{"compound": "Hg3STe3Zn", "space_group": "R3m, rhombohedral", "method": "MACE-MPA-0 (machine-learned potential)", "K_0 [GPa]": 39}
{"compound": "Te3W", "space_group": "Cmcm, orthorhombic", "system": "on the lattice of NbTe3", "method": "rVV10", "K_0 [GPa]": 35}
{"compound": "Al6IrNi4Rh", "space_group": "I4mm, tetragonal", "method": "PET-OMat-S (machine-learned potential)", "K_0 [GPa]": 172}
{"compound": "Cu3Ni5", "space_group": "R-3m, rhombohedral", "method": "SevenNet-0 (machine-learned potential)", "K_0 [GPa]": 183}
{"compound": "Cr2Nb2Ti3", "space_group": "C2/m, monoclinic", "method": "PBEsol", "K_0 [GPa]": 164}
{"compound": "AlAu7", "space_group": "Fm-3m, cubic", "method": "HSE06", "K_0 [GPa]": 147}
{"compound": "CdPd2Pt", "space_group": "P4/mmm, tetragonal", "method": "r2SCAN", "K_0 [GPa]": 171}
{"compound": "Fe5NiPt4", "space_group": "P4/mmm, tetragonal", "method": "r2SCAN", "K_0 [GPa]": 215}
{"compound": "TaTi5Fe4Cu2", "space_group": "I4/mmm", "method": "EAM (force field)", "K_0 [GPa]": 139}
{"compound": "CHfSiTi", "space_group": "R3m, rhombohedral", "method": "SevenNet-l3i5 (machine-learned potential)", "K_0 [GPa]": 169}
{"compound": "V4GaC2As", "space_group": "P-6m2", "method": "PBEsol", "K_0 [GPa]": 201}
{"compound": "CdS2Te2Zn3", "space_group": "R3m, rhombohedral", "method": "Stillinger-Weber (force field)", "K_0 [GPa]": 86}
{"compound": "LaGe", "space_group": "Cmcm", "method": "r2SCAN", "K_0 [GPa]": 67}
{"compound": "As7Ga5In2", "space_group": "R3m, rhombohedral", "method": "PET-OMat-S+D3(BJ) (machine-learned potential)", "K_0 [GPa]": 61}
{"compound": "AlAsCdTe", "space_group": "R3m, rhombohedral", "system": "on the lattice of CdAlSbTe", "method": "PBEsol", "K_0 [GPa]": 29}
{"compound": "Co3Fe2NiPt2", "space_group": "Amm2, orthorhombic", "method": "EAM (force field)", "remark": "doubtful: it relaxed to a cell whose proportions differ from the given one's by over 8%", "K_0 [GPa]": 225}
{"compound": "BaCa2Pb", "space_group": "Cmcm", "method": "r2SCAN", "K_0 [GPa]": 21}
{"compound": "Co5Ni", "space_group": "Cmmm, orthorhombic", "method": "PBEsol", "K_0 [GPa]": 241}
{"compound": "Co3Pt5", "space_group": "P4/mmm, tetragonal", "method": "EAM (force field)", "K_0 [GPa]": 252}
{"compound": "Hf5O12Ta", "space_group": "C2/m, monoclinic", "method": "PET-OMat-S (machine-learned potential)", "K_0 [GPa]": 215}
{"compound": "FeNi12Pt3", "space_group": "P4/mmm, tetragonal", "method": "MACE-MPA-0 (machine-learned potential)", "K_0 [GPa]": 213}
{"compound": "CdPb3S6Sn2", "space_group": "C2/m, monoclinic", "method": "r2SCAN", "K_0 [GPa]": 41}
{"compound": "TaCo3", "space_group": "P63/mmc", "method": "r2SCAN", "K_0 [GPa]": 274}
{"compound": "CaRh3Sn2", "space_group": "P6/mmm, hexagonal", "method": "HSE06", "K_0 [GPa]": 126}
{"compound": "HfNbCrN3", "space_group": "C2/m", "method": "PET-OMat-S (machine-learned potential)", "remark": "not the ground state", "K_0 [GPa]": 251}
{"compound": "NiPt2Zr", "space_group": "I4/mmm, tetragonal", "method": "PBEsol", "K_0 [GPa]": 228}
{"compound": "NbSe", "space_group": "Cmcm", "method": "r2SCAN", "K_0 [GPa]": 156}
{"compound": "NbWAu8", "space_group": "P4/m", "method": "MACE-MPA-0 (machine-learned potential)", "K_0 [GPa]": 162}
{"compound": "Zr2V4TaMoGe4", "space_group": "I4mm", "method": "PBEsol", "K_0 [GPa]": 184}
{"compound": "BaLaN5Ti2", "space_group": "P4/mmm, tetragonal", "method": "PBEsol", "K_0 [GPa]": 159}
{"compound": "Cs4CuKO2Te", "space_group": "P4/mmm, tetragonal", "method": "SevenNet-l3i5 (machine-learned potential)", "K_0 [GPa]": 17}
{"compound": "NbSi", "space_group": "Cmmm, orthorhombic", "method": "PBEsol", "K_0 [GPa]": 178}